First-principles data

Q: What does r2SCAN on HSE06 geometries give for the phosphorus–magnesium complex (P_C–Mg_Si) in 4H-SiC (4H polytype, charge +2, spin 3/2, on the quasi-cubic site of C and the quasi-cubic site of Si, about C3v symmetry, nucleus: C with 4 Si at 1.93 to 1.97 Å and 1 Mg at 2.36 Å, 3.15 Å from the atom with the most spin)?
A: The net spin on the atom (in its Voronoi cell) is 0.061 electrons.

Q: What does DFT-r2SCAN give for a free-standing 0.7 nm thick (0001) film of Ti (P63/mmc) (3 atomic layers, 300 K, current along [1-100]) (remark: not checked against measurements; magnetic here, unlike the bulk, perhaps spuriously; functionals differ widely on its moments)?
A: The ballistic conductance per width is 7.02 G₀/nm, the ballistic conductance per cross-sectional area is 0.782 ×10¹⁵ S/m², the ratio to the bulk's ballistic conductance per area is 1.31, the ratio to the bulk's conductivity (at the same constant relaxation time) is 1.09 and the share of the ballistic conductance in the majority spin channel is 70 %.

Task: estimate the DFT-r2SCAN result for a Ga atom (bonded to 4 O; 2.61 Å from the defect) at interstitial H (charge +1; as a hydroxyl; nearest metals Zn at 2.4 Å, Zn at 2.6 Å, Ga at 2.6 Å, In at 2.8 Å and Ga at 2.8 Å) in amorphous In-Ga-Zn oxide (In:Ga:Zn = 1:1:2) (remark: not checked against measurements; a learned potential made the glass; without the cell's charged background, about 0.2 eV higher per unit of positive charge; with the core hole its sign may differ).
Answer: initial-state Ga 1s binding-energy shift (relative to its element's mean in the defect-free film) -0.03 eV and initial-state Ga 1s binding-energy shift (relative to the same atom without the defect) 0.24 eV

Q: What does r2SCAN+rVV10 give for a single Y adatom on Zn(0001) (remark: this method missed its lab check on metal adatoms)?
A: The adsorption energy from the free atom (negative if bound) is -3.127 eV.

Q: What does DFT-r2SCAN give for a Zn atom (bonded to 4 O at 1.93 to 2.01 Å) in gallium zinc oxide (amorphous, 1 Ga per 5 Zn) (defect-free, quenched sample 7) (remark: such values missed their lab check; a learned potential made the glass)?
A: The quadrupole coupling C_Q of ⁶⁷Zn is 27.3 MHz and the field-gradient asymmetry η is 0.21.

Task: estimate the LAK on r2SCAN geometries result for a Zn atom (neighbours O at 1.87, 1.92, 2.03 and 2.48 Å; nearest metal In at 2.77 Å; 2.54 Å from the defect) at an O vacancy (charge +2; the missing O was bonded to 4 Zn; nearest metals Zn at 2.2 Å, Zn at 2.4 Å, Zn at 2.5 Å, Zn at 2.8 Å and Zn at 3.5 Å) in indium zinc oxide (amorphous, 1 In per 3 Zn) (remark: such values missed their lab check; a learned potential made the glass; the sign means little, as η is near 1).
Answer: quadrupole coupling C_Q of ⁶⁷Zn 40.2 MHz and field-gradient asymmetry η 0.83

Task: estimate the DFT-PBEsol result for the band of the symmetric In-C stretch of CH3 bonded to In (one mode per cell) at the reacting site after the step O-H* + InMe3 → O-InMe2* + CH4 on hydroxylated monoclinic HfO2(-111), with 2.3 terminal OH and 2.3 bridging OH per nm² (1.3 nm² cell) (remark: another conformer than in r2SCAN+rVV10; the product may have lower forms).
Answer: mean length of the stretching bonds 2.145 Å

Task: estimate the PBEsol on HSE06 geometries result for Co on Ga's site in zinc-blende GaAs (F-43m) (charge -1, spin 3/2, about Td symmetry, nucleus: As with 4 Ga at 2.45 to 2.46 Å, 6.18 Å from the atom with the most spin, mean of 12 alike).
Answer: quadrupole coupling eQVzz/h of ⁷⁵As -5.21 MHz and net spin on the atom (in its Voronoi cell) 0.015 electrons

Task: estimate the PBEsol on r2SCAN+rVV10 geometries result for a shorted capacitor of wurtzite Al0.67Sc0.33N (0001) on Pt(111) and under Pd(111) (8 cation planes thick, ordered alloy with zigzag chains of the rarer cation, fcc Pt and fcc Pd strained to fit the film, abrupt single-domain model, at the top electrode) (remark: the same calculation in r2SCAN+rVV10 missed its lab check; includes any change in the interface's bonding).
Answer: change in the electron barrier on polarization switching (pointing away from the electrode minus toward it) 0.22 eV

Q: What does transition-state theory with Eckart tunneling on ωB97M-V//ωB97X-D3(BJ) give for the protonolysis reaction NiCl2(g) + HBr(g) → NiBrCl(g) + HCl(g) (remark: this method missed its lab check on rates; overstated, as the saddle lies below the reactants)?
A: The log10 of the rate constant in cm³ molecule⁻¹ s⁻¹ (100 °C, high-pressure limit) is -9.7, the log10 of the rate constant in cm³ molecule⁻¹ s⁻¹ (200 °C, high-pressure limit) is -9.9, the log10 of the rate constant in cm³ molecule⁻¹ s⁻¹ (300 °C, high-pressure limit) is -10.1 and the log10 of the rate constant in cm³ molecule⁻¹ s⁻¹ (400 °C, high-pressure limit) is -10.3.

Task: estimate the harmonic transition-state theory on RPBE//rev-vdW-DF2 result for the AlHCl2* → AlHCl* + Cl* step on Al-terminated D0₂₃-ZrAl3(110).
Answer: log10 of the forward rate constant in s⁻¹ (200 °C) 10.2, log10 of the forward rate constant in s⁻¹ (300 °C) 10.6, log10 of the forward rate constant in s⁻¹ (400 °C) 11.0, log10 of the backward rate constant in s⁻¹ (300 °C, per site at unit coverages) 10.7 and log10 of the reaction probability per collision from the gas (300 °C) 0.0

Q: What does r2SCAN+rVV10 give for the band of the skeletal bend at Ti bonded to three Ir and three N (one mode per cell) at the reacting site after the step Ti(NMe2)4 → Ti(NMe2)3* + NMe2* on bare Ir(111) (1.0 nm² cell) (remark: such values missed their lab check in r2SCAN+rVV10; the product may have lower forms)?
A: The harmonic wavenumber is 329 cm-1 and the harmonic wavenumber with D in place of H is 297 cm-1.

Q: What does DFT-PBEsol give for Al2Se2Te quintuple layer of α-In2Se3 type (Se-Al-Te-Al-Se from the top) (in a form with sixfold metals and the middle anion off-centre, on its own relaxed lattice) (remark: not checked against measurements; the gap closes away from the polar form, so it's sensitive to the k-mesh)?
A: The energy relative to the polar form is -124.44 meV per 5-atom cell.

Task: estimate the r2SCAN+rVV10 on rescaled rev-vdW-DF2 geometries result for Si-terminated C49-TiSi2(021) slab with O in a subsurface interstitial position (axes a < c < b, the most weakly bound atom of an adsorbed layer of 4.9 O atoms/nm² (4 per cell), with the others left on the surface, most stable site up to 2.37 Å deep) (remark: the same calculation in rev-vdW-DF2 missed its lab check on pure metals; the real surface would probably be partly covered by its own adatoms).
Answer: energy relative to O on the surface 2.06 eV

Task: estimate the PBEsol on r2SCAN geometries result for Li_i diffusion in Nb4N3 (I4/mmm) (remark: not checked against measurements).
Answer: migration barrier (within the (001) plane) 1.94 eV, migration barrier (in all three dimensions) 2.40 eV and solution energy at the highest saddle (against bulk Li) 5.16 eV

Q: What does r2SCAN ΔSCF on r2SCAN+rVV10 geometries give for an O atom (bonded to H and C, and to Zn of the surface; donating an H bond to O) of intact adsorbed MeOH on fluorinated wurtzite-phase ZnO(10-10) carrying 11.9 F/nm² (coverage 0.75 per nm²) (remark: not checked against measurements; the surface is metastable, as it has a lower form)?
A: The core-level O 1s binding-energy shift (relative to O bonded to H and C in gaseous MeOH) is -0.09 eV, the initial-state part of the O 1s shift (relative to O bonded to H and C in gaseous MeOH) is 2.04 eV and the final-state (screening) part of the O 1s shift (relative to O bonded to H and C in gaseous MeOH) is -2.13 eV.

Q: What does rev-vdW-DF2 give for a single Zr adatom on monolayer MoTe2 (remark: the same calculation in r2SCAN+rVV10 missed its lab check on metal adatoms; a closer site of lower spin may have been missed)?
A: The adsorption energy from the free atom (negative if bound) is -2.423 eV.

Q: What does r2SCAN on r2SCAN+rVV10 geometries give for a Cl atom (bonded to Ta, and to Al of the surface; Cl-Ta 2.46 Å, Cl-surface Al 2.59 Å) of intact adsorbed TaCl5 on adsorbate-free Al(111) (coverage 0.91 per nm²)?
A: The Bader charge of Cl (ground state) is -0.69 e, the Bader charge of Cl (with the core hole, counting its charge) is -0.08 e and the adsorbate's gain of Bader electrons with the core hole (which overstates the charge transfer) is 0.73.

Task: estimate the RPBE//rev-vdW-DF2 result for SiH2Cl2* scission to SiHCl2* + H* on Si-terminated RhSi (011) (MnP structure type, axis convention b < a < c) precovered by 8.8 Cl nm⁻² (1.58 nm² cell) (remark: the reactant is unbound in this method, so this means little).
Answer: activation barrier from the adsorbed reactant 1.93 eV

Task: estimate the B3LYP-D4/C-PCM result for the cleavage of the Si–N bond in the silicon nitride model cluster Si(OH)F2-NHSiH3 by aqueous HF2⁻ in the presence of NH4⁺ (3 further explicit waters, etchant at 1 mol/L, its parts already together, associative path) (remark: this method missed its lab check; ωB97M-V's Si-N barriers are far below those from measured etch rates).
Answer: Gibbs energy rise at 25 °C (between the two points that set ωB97M-V's barrier) 32.4 kJ/mol

Task: estimate the HSE06 + a hydrogenic model with r2SCAN's band mass result for substitutional tantalum on the lead site (Ta_Pb) in rock-salt PbSe (remark: spin-orbit coupling matters here, and is left out; less sure for a partly filled d or f shell; this method missed its lab check).
Answer: transition level above valence band (+3/+2) 0.72 eV, transition level below conduction band (+3/+2) 0.00 eV, transition level above valence band (+2/+1) 0.72 eV, transition level below conduction band (+2/+1) 0.00 eV, transition level above valence band (+1/0) 0.72 eV and transition level below conduction band (+1/0) 0.00 eV

Task: estimate the HISS result for an iridium substitutional (Ir_Si) in diamond cubic Si (Fd-3m) (net spin 1 μB at charge 0 and 0 μB at charge -1) (remark: such values missed their lab check).
Answer: emission width at 0 K (hole capture at charge -1) 0.12 eV

Task: estimate the r2SCAN+rVV10 result for antipolar orthorhombic (Pbca) Hf0.5Zr0.5O2 with Si on 6.25% of the cation sites and Ce on 6.25% of the cation sites (stress-free, one quasi-random Hf14Zr14Si2Ce2O64 cell) (remark: not checked against measurements).
Answer: shortest edge of the pseudocubic cell 5.032 Å, middle edge of the pseudocubic cell 5.092 Å and longest edge of the pseudocubic cell 5.239 Å

Task: estimate the LAK on r2SCAN geometries result for MgZnO2 (Pmc21) with Ga on 12.5% of the Zn sites (2.6×10²¹ cm⁻³) (ordered alloy, periodic array of neutral dopants, at the undoped r2SCAN lattice, no spin-orbit coupling) (remark: not checked against measurements).
Answer: band velocity relative to the undoped band's (corrected for the array's band folding, at the Fermi surface) 1, spectral weight kept by the unfolded band (at the Fermi surface) 97 %, share of the band on Ga (at the Fermi surface) 7.5 % and share of the band on the replaced atom before doping (at the Fermi surface) 4.0 %